| formula | symmetry | method | width of the photon-energy range with hyperbolic dispersion [eV] | average interband contribution to Im(ε) in the 800–2500 nm range |
|---|---|---|---|---|
| IrAuZn2 | P4/mmm | r2SCAN | 0.00 | 30 |